Calculated properties

[r2SCAN+U] BaAmVO4 (I4mm): nearest neighbours (V–O) = 1.94 Å, nearest neighbours (Am–O) = 2.42 Å, nearest neighbours (Ba–O) = 2.53 Å
[r2SCAN+rVV10] Sr8AsP3Br4 (R-3m): nearest neighbours (Sr–P) = 3.00 Å, nearest neighbours (Sr–As) = 3.03 Å, nearest neighbours (Sr–Br) = 3.31 Å
[r²SCAN] IrZn5 (Cmmm): nearest neighbours (Zn–Zn) = 2.66 Å, nearest neighbours (Ir–Zn) = 2.67 Å
[r²SCAN] La2PtAu (Pmc2_1): nearest neighbours (La–Pt) = 3.01 Å, nearest neighbours (Pt–Au) = 3.07 Å, nearest neighbours (La–Au) = 3.12 Å
[r²SCAN] Ca4Au3Sb (I4/mmm): nearest neighbours (Ca–Au) = 3.11 Å, nearest neighbours (Ca–Sb) = 3.21 Å
[r²SCAN] Sr6Mg7H26 (C2/m): nearest neighbours (Mg–H) = 1.87 Å, nearest neighbours (Sr–H) = 2.43 Å
[r²SCAN] HfTaMo (Imma): nearest neighbours (Mo–Mo) = 2.65 Å, nearest neighbours (Ta–Mo) = 2.71 Å, nearest neighbours (Hf–Mo) = 3.14 Å
[r²SCAN] MgPdSn2 (P2_1/m): nearest neighbours (Pd–Sn) = 2.78 Å, nearest neighbours (Mg–Pd) = 2.88 Å